Calculated properties

InGaZnO₄ (amorphous, quench rate = 3 K/ps), In atom (neighbours O at 2.08, 2.08, 2.15 and 2.20 Å; H at 1.82 Å; nearest metal In at 3.17 Å; 1.82 Å from the defect) at interstitial H (charge -1; as H on metal; nearest metals In at 1.8 Å, Ga at 2.7 Å, Zn at 2.9 Å, Ga at 2.9 Å and In at 2.9 Å)
functional: HSE06 ΔSCF on r²SCAN geometries
remark: not checked against measurements; a learned potential made the glass; usually not the lowest form at this charge; includes a lasting rearrangement of the glass; without the cell's charged background, about 0.2 eV higher per unit of positive charge
core-level In 3d binding-energy shift (relative to its element's mean in the defect-free film): -0.29 eV